First-principles data

compound	symmetry	system	theory	remark	result
BaIr4La8	P-1	point defect La(i)×, 26-site supercell	r2SCAN meta-GGA	-	electronic density of states near the Fermi level (within about 0.4 eV) 0.962 states/eV per atom
Mg6Sn2Sr	P4/mmm	point defect Sb(Sn), 1 out of 8	DFT (PBEsol)	doubtful	electronic density of states near the Fermi level (within about 0.4 eV) 0.386 states/eV per atom
Mg2Pt6B	Fm-3m	-	SCAN+rVV10	-	electronic density of states near the Fermi level (within about 0.4 eV) 0.458 states/eV per atom
Ag5Ca2Zn2	P4/mmm	point defect Ca(i)×, 36-site supercell	r2SCAN+SOC	-	electronic density of states near the Fermi level (within about 0.4 eV) 0.377 states/eV per atom
InOY3	P63/mmc	point defect La(Y), 5.56% La-doped	r2SCAN meta-GGA	-	electronic density of states near the Fermi level (within about 0.4 eV) 0.798 states/eV per atom
MoRh2Cu	I4/mmm	-	r2SCAN meta-GGA	-	electronic density of states near the Fermi level (within about 0.4 eV) 0.574 states/eV per atom
MgRh4Sc	F-43m	point defect V(Sc)×, 24-site supercell	r2SCAN meta-GGA	-	electronic density of states near the Fermi level (within about 0.4 eV) 0.863 states/eV per atom
In4Sc4Y5	P-1	point defect Ti(Sc), 1 out of 8	DFT (PBEsol)	-	electronic density of states near the Fermi level (within about 0.4 eV) 1.126 states/eV per atom
Cu2Pt9Ta	P4/mmm	point defect Nb(Ta), 1 out of 4	rev-vdW-DF2	-	electronic density of states near the Fermi level (within about 0.4 eV) 0.883 states/eV per atom
Cu2SiTe3	Cm	point defect Si(Te)× (next to 2 Cu and 2 Si), 30-site supercell	r2SCAN+SOC	-	electronic density of states near the Fermi level (within about 0.4 eV) 0.271 states/eV per atom
AgIn4	I4/mmm	point defect V(In)× (next to 4 Ag and 8 In), 25-site supercell	DFT (PBEsol)	doubtful	electronic density of states near the Fermi level (within about 0.4 eV) 0.424 states/eV per atom
AgCo4Nb	F-43m	point defect O(i)×, 24-site supercell	DFT (PBEsol)	-	electronic density of states near the Fermi level (within about 0.4 eV) 1.212 states/eV per atom; spin polarization near EF -35.83 %; net μ_spin per cell 8.57 μB; maximum local spin moment 0.905 μB
Ag5AuCu	P2/m	-	vdW-DF	-	electronic density of states near the Fermi level (within about 0.4 eV) 0.250 states/eV per atom
Fe2GaSi	P4/mmm	-	r2SCAN+rVV10	-	electronic density of states near the Fermi level (within about 0.4 eV) 0.763 states/eV per atom; maximum local spin moment 0.116 μB
Hf4IrZn3	Pmmm	point defect N(i)×, 32-site supercell	HSE06 hybrid DFT	-	electronic density of states near the Fermi level (within about 0.4 eV) 0.379 states/eV per atom
Pb2HfRuO6	I4/m	neutral Pb vacancy, 30-atom cell	r2SCAN meta-GGA	-	electronic density of states near the Fermi level (within about 0.4 eV) 0.164 states/eV per atom; spin polarization near EF -97.64 %; net μ_spin per cell 8 μB; maximum local spin moment 1.592 μB